monoclinic ZrO2 (space group P21/c), F on O's site next to a vacancy of O, charge 0, spin 1/2, on the O site with 4 Zr at a mean 2.21 Å and the O site with 3 Zr at a mean 2.09 Å, about C1 symmetry, nucleus: Zr with 6 O at 2.06 to 2.26 Å, 3.34 Å from the atom with the most spin
functional: HSE06
remark: hardly checked against measurements for such a metal; much of the isotropic part may be the PAW potential's error; the isotropic part is numerically unsure by about 3 MHz; the orbital term is left out, and may be large; the isotropic part lacks core polarization
smallest-magnitude principal value of the ⁹¹Zr hyperfine tensor: -4.78 MHz
A(⁹¹Zr) principal value (middle in magnitude): -9.56 MHz
largest-magnitude principal value of the ⁹¹Zr hyperfine tensor: -20.9 MHz

HfZrO4 (space group Pc), vacancy of O next to a vacancy of O, polar orthorhombic phase, Hf and Zr in alternate (001) planes, charge +1, spin 1/2, on the O site with 1 Hf and 2 Zr at a mean 2.11 Å and the O site with 2 Hf and 2 Zr at a mean 2.19 Å, about C1 symmetry, nucleus: Zr with 5 O at 2.03 to 2.29 Å, 3.93 Å from the atom with the most spin
functional: HSE06
remark: the isotropic part is numerically unsure by about 3 MHz; the isotropic part lacks core polarization
smallest-magnitude principal value of the ⁹¹Zr hyperfine tensor: -10.5 MHz
A(⁹¹Zr) principal value (middle in magnitude): -13.1 MHz
largest-magnitude principal value of the ⁹¹Zr hyperfine tensor: -40.9 MHz